## wurtzite AlN, nitrogen–scandium complex (N_i–Sc_Al), net charge -1 e
DFT-r2SCAN results
q_Bader(N) for one atom 1.0 Å from the defect center: -1.48 e
q_Bader(N) for one atom 1.5 Å from the defect center: -1.48 e
average Bader charge of 2 N atoms 2.4 Å from the defect center: -2.28 e
q_Bader(Al) for one atom 2.4 Å from the defect center: 2.42 e
q_Bader(Al) for one atom 2.5 Å from the defect center: 2.39 e
q_Bader(N) for one atom 2.9 Å from the defect center: -2.29 e

## monoclinic ZrO2(010) between TiN(001) electrodes with 5.5 more O per nm², N atom (bonded to 4 Ti at 1.91 to 2.35 Å and 1 La at 2.35 Å; bonded to the added La; 0.3 Å into the electrode from the electrode's outer plane) at La on Ti's site (0.6 Å outside the electrode's outer plane) in a stack
DFT-r2SCAN results
remark: one small model of the interface
ground-state atoms-in-molecules (AIM) charge on N: -1.58 e

## TiN(111) with a complete NH monolayer at the would-be N positions, surface N atom (bonded to H and 3 Ti, and to Zn of the adsorbate; 0.1 Å above the adsorbate-free surface's top heavy atom; one of 2 alike) beside the adsorbed product of the step N-H* + ZnEt2 → N-ZnEt* + C2H6, coverage 1.08 × 10¹⁴ cm⁻²
r2SCAN on r2SCAN+rVV10 geometries results
remark: an idealized termination; the product may have lower forms
initial-state Bader charge of N (no core hole): -1.53 e
atoms-in-molecules (AIM) charge on N with the core vacancy present and its charge counted: -1.39 e

## clean, distorted cubic TaN(100) surface, surface N atom (bonded to 4 Ta, and to Si of the adsorbate; 0.6 Å below the adsorbate-free surface's top heavy atom) beside reacted SiCl2 (split into ClSi (on N and Ta) and Cl (on Ta)), coverage 0.65 × 10¹⁴ cm⁻²
r2SCAN on r2SCAN+rVV10 geometries results
remark: the thin slab distorts; the surface is metastable, as it has a lower form; includes a rearrangement of the slab; other products may be lower
initial-state Bader charge of N (no core hole): -1.89 e
atoms-in-molecules (AIM) charge on N with the core vacancy present and its charge counted: -1.54 e

## hydroxylated anatase TiO2(001) slab with 4.7 terminally bound OH per nm² of surface, N atom (bonded to 2 C and Si, and to Ti of the surface) of intact adsorbed trimethyl(pyrrolidino)silane, coverage 0.78 × 10¹⁴ cm⁻²
r2SCAN on r2SCAN+rVV10 geometries results
remark: the real surface's full reconstruction is left out; at best metastable, as a reacted form is lower
initial-state Bader charge of N (no core hole): -1.42 e
atoms-in-molecules (AIM) charge on N with the core vacancy present and its charge counted: -1.29 e
Bader electrons gained by the adsorbate upon core-hole creation (overestimates the charge transfer): 0.19

## clean GaN(10-10) surface, surface N atom (bonded to 3 Ga, and to Mg of the adsorbate; 0.1 Å above the adsorbate-free surface's top heavy atom) beside intact adsorbed MgCp2, coverage 1.01 × 10¹⁴ cm⁻²
r2SCAN on r2SCAN+rVV10 geometries results
remark: partly dissociated, with a bond stretched by over 18%
initial-state Bader charge of N (no core hole): -1.68 e
atoms-in-molecules (AIM) charge on N with the core vacancy present and its charge counted: -1.38 e

## one additional N atom incorporated in an amorphous Ti37Al27C36 matrix, in one cell, at the most stable site, with nearby atoms Al 2.06, Ti 2.06, Ti 2.09, Ti 2.09, Ti 2.10, Ti 2.14 Å away
DFT-r2SCAN results
remark: a most stable site has a host atom moved to another place, and a lower one may have been missed; a learned potential made the glass
AIM charge of N: -1.95 e
approximate partial volume of N: 4.5 Å3
maximum host-atom displacement d_max (found for carbon): 2.96 Å

## a-HfO2 functionalized with OH at 6.7 groups/nm², N atom (in C7H11HfN; bonded to 2 C and Hf, and to Hf of the surface) of the adsorbed product of the step O-H* + O-Hf(C5H5)(NMe2)2* → (O)2Hf(C5H5)(NMe2)* + HNMe2 (earlier: HfCp(NMe2)3 binds at O-H and loses NMe2 as HNMe2), coverage 0.84 × 10¹⁴ cm⁻²
r2SCAN on r2SCAN+rVV10 geometries results
remark: one small patch, and a learned potential made the glass; the product may have lower forms
initial-state Bader charge of N (no core hole): -1.29 e
atoms-in-molecules (AIM) charge on N with the core vacancy present and its charge counted: -1.21 e
Bader electrons gained by the adsorbate upon core-hole creation (overestimates the charge transfer): 0.23

## a-InGaZnO4 functionalized with OH at 6.9 groups/nm², N atom (in C4H13N2OTi; bonded to 2 C and Ti) of the adsorbed product of the step O-Ti(NMe2)3* + H2O → O-Ti(NMe2)2(OH)* + HNMe2 (earlier: Ti(NMe2)4 binds at O-H and loses NMe2 as HNMe2), coverage 0.86 × 10¹⁴ cm⁻²
r2SCAN on r2SCAN+rVV10 geometries results
remark: one small patch, and a learned potential made the glass; the surface is metastable, as it has a lower form; the product may have lower forms
initial-state Bader charge of N (no core hole): -1.25 e
atoms-in-molecules (AIM) charge on N with the core vacancy present and its charge counted: -1.18 e
Bader electrons gained by the adsorbate upon core-hole creation (overestimates the charge transfer): 0.26

## h-BN [P63/mmc], carbon–aluminum complex (C_B–Al_B), at the experimental lattice parameters, charge state +1
DFT-r2SCAN results
q_Bader(N) for one atom 0.8 Å from the defect center: -1.85 e
q_Bader(N) for one atom 1.9 Å from the defect center: -1.80 e
q_Bader(N) for one atom 2.1 Å from the defect center: -2.24 e
q_Bader(B) for one atom 2.2 Å from the defect center: 2.22 e
q_Bader(B) for one atom 2.3 Å from the defect center: 2.21 e
q_Bader(N) for one atom 2.6 Å from the defect center: -1.83 e

## Si0.5Ge0.5(100) with Si–OH and Ge–H on every dimer, alternating sides along the dimer row, N atom (in C8H25N4Zr; bonded to H, 2 C and Zr) of reacted Zr(NMe2)4 (turned into C8H25N4Zr (with H from the slab, on O)), coverage 0.82 × 10¹⁴ cm⁻²
r2SCAN on r2SCAN+rVV10 geometries results
remark: one random arrangement of the alloy; other products may be lower
initial-state Bader charge of N (no core hole): -1.21 e
atoms-in-molecules (AIM) charge on N with the core vacancy present and its charge counted: -1.22 e
Bader electrons gained by the adsorbate upon core-hole creation (overestimates the charge transfer): 0.09

## bare 4H-SiC(11-20), N atom (bonded to 2 C and Hf) of intact adsorbed Hf(NMe2)4, coverage 0.93 per nm²
r2SCAN on r2SCAN+rVV10 geometries results
remark: partly dissociated, with a bond stretched by over 18%
initial-state Bader charge of N (no core hole): -1.28 e
atoms-in-molecules (AIM) charge on N with the core vacancy present and its charge counted: -1.20 e
Bader electrons gained by the adsorbate upon core-hole creation (overestimates the charge transfer): 0.32